DFT results

compound	symmetry	system	functional	remark	result
gaseous La(OMe)	-	name: methoxolanthanum	CCSD(T)//ωB97X-D3(BJ)	not checked against measurements	IE_ad 5.47 eV; vertical electron affinity (VEA) 0.38 eV; AEA 0.43 eV; VDE (anion) 0.55 eV
clean (110) surface of tungsten	-	C atom (in C2H6Al; bonded to 3 H and Al, and to W of the surface) of the adsorbed product of the step AlMe3 → AlMe2* + Me*, adsorbate coverage of 0.88 per nm²	r2SCAN+rVV10	the product may have lower forms	length of the shortest carbon–hydrogen bond 1.09 angstrom; longest C–H bond 1.12 angstrom; interatomic distance between bonded C and Al atoms 2.12 angstrom; carbon–tungsten bond distance to the surface 2.37 angstrom; height relative to the topmost heavy atom of the surface before adsorption 2.6 angstrom
α-cristobalite SiO₂(101) with 4.9 Q3 silanols (single Si-OH) per nm²	-	reaction O-H* + O-BCl2* → (O)2BCl* + HCl (later ligand exchange; following O-H* + BCl3 → O-BCl2* + HCl; the grafted B is bonded to one O of the surface), 1.63 nm² surface cell	r2SCAN+rVV10	-	B-O internuclear distance across the new bond in the optimized product structure 1.36 angstrom
amorphous InGaZnO₄ with a low mass density of 5.24 g cm⁻³	-	In atom (bonded to 5 O at 2.03 to 2.25 Å), no defects, quench #7	r²SCAN	such values missed their lab check, which had only other elements; a learned potential made the glass	¹¹⁵In quadrupolar coupling constant C_Q -261 MHz; EFG tensor asymmetry 0.26
monoclinic HfO₂(1̄11) hydroxylated to 2.3 bridged and 2.3 terminal OH groups/nm²	-	In atom (bonded to 3 C, and to O of the surface) of intact adsorbed InMe3, adsorbate coverage of 0.76 per nm²	HSE06 ΔSCF on r2SCAN+rVV10 geometries	not checked against measurements	ΔBE(In 3d5/2) vs. In bonded to 3 C in InMe3(g) -1.06 eV
zincblende aluminium phosphide	-	As-for-P substitution, defect conc. 1E20/cm³, charge 0	HSE06 (partly with r2SCAN force constants) + T-matrix and Boltzmann transport	the same calculation in r2SCAN missed its lab check	lattice thermal conductivity κL at 300 K for a boundary mean free path of 20 nm 11.9 W m-1 K-1; lattice thermal conductivity κL at 300 K for a boundary mean free path of 100 nm 25.2 W m-1 K-1; lattice thermal conductivity κL at 300 K for a boundary mean free path of 1000 nm 43.6 W m-1 K-1
the Σ13 (431)[-111] symmetric tilt grain boundary in bcc Mo	-	-	GGA-PBEsol	not checked against measurements	separation work 4.79 J/m²
a-InGaZnO (In:Ga:Zn = 1:3:2)	-	O atom (bonded to 1 In, 1 Ga and 2 Zn at 1.91 to 2.23 Å), no defects, quench #5	LAK on r2SCAN geometries	such values missed their lab check; a learned potential made the glass	¹⁷O NMR quadrupolar coupling parameter C_Q 2.91 MHz
NH₂/NH-terminated β-Si₃N₄(0001) with 6.0 NH₂ nm⁻² and 6.0 NH nm⁻²	-	Hf atom (in C7H13HfN2; bonded to 2 N and 5 C, and to N of the surface) of the adsorbed product of the step N-Hf(C5H5)(NMe2)2* + NH3 → N-Hf(C5H5)(NH2)(NMe2)* + HNMe2 (earlier: HfCp(NMe2)3 binds at N-H and loses NMe2 as HNMe2), adsorbate coverage of 0.67 per nm²	r2SCAN+rVV10	the product may have lower forms	length of the shortest hafnium–nitrogen bond 2.02 angstrom; longest Hf–N bond 2.06 angstrom; length of the shortest hafnium–carbon bond 2.50 angstrom; longest Hf–C bond 2.55 angstrom; hafnium–nitrogen bond distance to the surface 2.05 angstrom; height relative to the topmost heavy atom of the surface before adsorption 2.0 angstrom
clean (111) surface of copper	-	C atom (bonded to 3 H and C) of intact adsorbed EtI, adsorbate coverage of 1.14 per nm²	r2SCAN+rVV10	-	length of the shortest carbon–hydrogen bond 1.09 angstrom; longest C–H bond 1.10 angstrom; bond length d(C-C) 1.50 angstrom; height relative to the topmost heavy atom of the surface before adsorption 3.5 angstrom
rhodium metal (Rh)	Fm3̄m, no. 225	vacancy-trapped sulfur, S in 8-fold Rh coordination	PBEsol on rescaled r2SCAN geometries	not checked against measurements	binding energy of interstitial sulfur to the vacancy excluding ZPE (positive for attraction) 3.12 eV; zero-point-corrected vacancy binding energy E_bind of interstitial S (ZPE from r2SCAN, positive when binding is favorable) 3.17 eV
PH adsorbed on the Ru(0001) surface	-	-	rev-vdW-DF2	-	net adsorbate charge (Bader partitioning of the electron density) -0.12 e; adsorbate-induced work function change, one adsorbate per 1.02 nm² -0.25 eV; ω_max of the adsorbate (harmonic) 2249 1/cm
[CdF₂(H₂O)₄] (solvent: water)	-	octahedral coordination, spin singlet	B3LYP-D4/C-PCM with 12 explicit outer waters	-	average Cd–F bond length 2.232 angstrom; average Cd–Ow bond distance 2.369 angstrom; total number of HBs donated to the outer solvating waters 8; number of H-bonds accepted from outer-shell waters 7
a-In₂O₃	-	In atom (bonded to 6 O; 3.40 Å from the defect) at interstitial H (charge -1; as H on metal; nearest metals In at 1.8 Å, In at 2.0 Å, In at 3.1 Å, In at 3.4 Å and In at 3.4 Å)	LAK on r2SCAN geometries	such values missed their lab check, which had only other elements; a learned potential made the glass; usually not the lowest form at this charge; includes a lasting rearrangement of the glass	¹¹⁵In quadrupolar coupling constant C_Q 74 MHz
hafnium orthosilicate (HfSiO₄)	I4₁/amd, no. 141	O vacancy, charge +1, spin 1/2, about Cs symmetry, nucleus: Si with 3 O at 1.61 Å, with the most spin	HSE	this charge is never the stable one	Voronoi atomic spin population ρ 0.533 electrons; atomic s spin population ρs (PAW sphere) 0.058 electrons; PAW-sphere p spin population of the atom 0.114 electrons; d-projected spin magnetization within the atom's PAW sphere 0.026 electrons
gas-phase dissociative ionization e⁻ + BMeBr2 → BBr2 + CH3⁺ + 2 e⁻	-	-	PBE0-D3(BJ)//ωB97X-D3(BJ)	not checked against measurements	thermochemical threshold at 0 K 14.36 eV